CsBa<sub>2</sub>CoO<sub>4</sub> [Cmcm, no. 63] by r²SCAN+U => a-axis hole mass m<sub>h</sub>,a 2.2 m_e, effective hole mass along the crystallographic c axis 9.6 m_e, hole effective mass along the b axis 45 m_e
Rh5Pt3 [Cmmm] by r²SCAN => ε′(633 nm) -31, imaginary dielectric function ε<sub>2</sub>(633 nm) 28
SbS24I3 [R3m] by HSE06 => computed band gap E<sub>g</sub> 3.21 eV [expt.: band gap = 2.52 eV]
NbPt<sub>14</sub>Zn [P4/mmm, no. 123] by r²SCAN => average partial charge on niobium by Bader partitioning 1.75 e, average partial charge on platinum by Bader partitioning -0.18 e, average partial charge on zinc by Bader partitioning 0.83 e
ZrSnSb [Fddd, no. 70] by r²SCAN => density of states at the Fermi level with spin-orbit coupling 0.48 per eV per atom
half-Heusler NbIrGe by r²SCAN => stiffness matrix element C<sub>11</sub> 290 GPa, stiffness matrix element C<sub>12</sub> 163 GPa, stiffness matrix element C<sub>44</sub> 102 GPa
Sc<sub>3</sub>ZrAl<sub>8</sub> [P3m1, no. 156] by r²SCAN => reflectance at a wavelength of 450 nm 54 %, reflectance at a wavelength of 550 nm 56 %, reflectance at a wavelength of 633 nm 58 %, reflectance at a wavelength of 650 nm 58 %
AgZn3Ga3 [P63/m] by r²SCAN => width of the hyperbolic region 0.00 eV, mean imaginary part of the interband dielectric function from 800 to 2500 nm 103
CoNi<sub>14</sub>Cu [Amm2, no. 38] by r²SCAN => D(E<sub>F</sub>) 1.14 per eV per atom
Ca<sub>2</sub>Fe<sub>2</sub>O<sub>5</sub> [Pbam, no. 55] by HSE06 => magnitude of the largest Fe magnetic moment within atomic spheres 3.79 μ_B [expt.: Ca2Fe2O5 (Pnma): ordered moment = 4.5 μB (for Fe, 4.2 K)]
RbNa<sub>2</sub>VCl<sub>6</sub> [R3, no. 146] by r²SCAN+U+rVV10 => formation energy from the elements -1.85 eV/atom
CaAu<sub>3</sub>Al<sub>7</sub> [R-3c, no. 167] by r²SCAN => atomic volume 18.1 Å³ per atom